Calculated properties

| compound | case | theory | remark | result |
|---|---|---|---|---|
| gaseous SeH(NEtMe)⁺ | doublet, cation of: (ethylmethylamido)hydridoselenium | ωB97X-D3(BJ) | the ion is at best metastable | Se-H distance (center to ligand) 1.470 Å; Se-N distance 1.781 Å; H-Se-N angle 94 degrees |
| gaseous SeHI⁻ | doublet, anion of: hydridoiodoselenium | ωB97X-D3(BJ) | - | Se-H distance 1.462 Å; Se-I distance 3.055 Å; H-Se-I angle 86 degrees |
| gaseous SeH⁻ | singlet, anion of: selenium monohydride | ωB97X-D3(BJ) | - | Se-H distance 1.470 Å |
| gaseous SeH(CF3)⁺ | doublet, cation of: hydrido(trifluoromethyl)selenium | ωB97X-D3(BJ) | - | Se-H distance 1.478 Å; Se-C distance 2.062 Å; C-Se-H angle 92 degrees |
| gaseous SeH(SiH3)⁻ | doublet, anion of: hydrido(silyl)selenium | ωB97X-D3(BJ) | the ion is at best metastable | Se-H distance (center to ligand) 1.463 Å; Se-Si distance 2.688 Å; H-Se-Si angle 93 degrees |
| gaseous SeH(SiMe3)⁺ | doublet, cation of: hydrido(trimethylsilyl)selenium | ωB97X-D3(BJ) | - | Se-H distance (center to ligand) 1.474 Å; Se-Si distance 2.442 Å; H-Se-Si angle 95 degrees |
| gaseous SeH2 | - | PBE0-D3(BJ) | - | Se-H distance (centre to ligand) 1.464 Å; intrinsic atomic orbital charge on the central Se -0.17 e; Bader charge on the central Se 0.18 e |